Calculated properties

We ran r²SCAN on r²SCAN+rVV10 geometries on reacted thiophene (rearranged) on bare Ru(0001) (coverage 0.99 per nm²) (remark: other products may be lower) and found that its work function with the adsorbate is 4.37 eV.